| crystal | symmetry | system | method | remark | surface formation energy [J/m²] |
|---|---|---|---|---|---|
| IrTa₈ (10-10) surface | R-3, No. 148 | - | r2SCAN+rVV10 | - | 2.98 |
| Ti₂Si₃ (113) surface | Fmmm, No. 69 | - | DFT (r2SCAN) | - | 1.49 |
| Ni₃SrGe₂ (10-12) surface | P6₃/mmc, No. 194 | spin-paired calculation | DFT (r2SCAN) | - | 1.33 |
| RbKSn2O3 | R-3m | (01-15) surface | r2SCAN+rVV10 | - | 0.58 |
| W3Mo4 | I4/mmm | (112) surface | DFT (r2SCAN) | - | 3.44 |
| CuHg2Te3 | Imm2 | (010) surface | r2SCAN+rVV10 | - | 0.35 |
| Al₃Hf₅C (11-22) surface | P6₃/mcm, No. 193 | - | DFT (r2SCAN) | - | 2.03 |
| Sc₅SbTe₅ (20-1) surface | C2/m, No. 12 | - | DFT (r2SCAN) | - | 0.45 |
| sulphur (S) | R-3, No. 148 | (10-10) surface plane | r2SCAN+rVV10 | - | 0.20 |
| In₂MgSc₅ (102) surface | Amm2, No. 38 | - | DFT (r2SCAN) | - | 1.30 |
| Ag₅Mg₂Li₅ (110) surface | C2/m, No. 12 | - | DFT (r2SCAN) | - | 0.76 |
| magnesioferrite (magnesium ferrite) | - | (331) surface plane | DFT (r2SCAN) | may be polar | 1.44 |
| petedunnite (ZnCaSi₂O₆) | - | (110) surface plane | DFT (r2SCAN) | - | 0.90 |
| AlY₂Ge₂Si (102) surface | Pnma, No. 62 | - | DFT (r2SCAN) | - | 0.99 |
| calcium telluride (CaTe) | F-43m, No. 216 | (211) surface plane | r2SCAN+rVV10 | - | 0.57 |
| Ni₃Na₄Sb₂O₁₀ (130) surface | C2/m, No. 12 | - | r2SCAN+U | - | 1.02 |
| Cu₂SiSe₃ (110) surface | Cc, No. 9 | - | DFT (r2SCAN) | - | 0.36 |
| K2Sb4O11 | C2/m | (31-1) surface | DFT (r2SCAN) | - | 0.90 |
| Ag2HgSnTe2Se2 | C2 | (001) surface | r2SCAN+rVV10 | - | 0.36 |
| AuCaP (10-11) surface | P6₃/mmc, No. 194 | - | DFT (PBEsol) | - | 0.95 |
| IrBa₃O₅ (110) surface | Immm, No. 71 | - | DFT (r2SCAN) | - | 0.85 |
| LiInTe2 | I-42d | (110) surface | r2SCAN+rVV10 | - | 0.43 |
| HgMgSi₂P₄ (102) surface | I-4, No. 82 | - | r2SCAN+rVV10 | - | 0.97 |
| CeMo2Si2C | P4/mmm | (103) surface | DFT (r2SCAN) | - | 1.95 |
| Co₇Fe₃ (111) surface | P4/mmm, No. 123 | - | r2SCAN+rVV10 | - | 3.10 |
| FeTcDy (011) surface | Imma, No. 74 | - | DFT (r2SCAN) | - | 1.74 |
| W₃Si₄ (112) surface | I4/mmm, No. 139 | - | DFT (r2SCAN) | - | 2.62 |
| Sn₂Sr₃O₇ (100) surface | Cmcm, No. 63 | - | DFT (r2SCAN) | - | 0.83 |
| Sn₆Mn₆Hf (10-11) surface | P6/mmm, No. 191 | - | DFT (r2SCAN) | - | 0.94 |
| Sr7In3N2 | Cmmm | (021) surface | DFT (PBEsol) | - | 0.59 |
| NaBa2O | Cmme | (021) surface | DFT (r2SCAN) | - | 0.26 |
| PrZnGa3 | I4mm | (110) surface | DFT (r2SCAN) | - | 0.89 |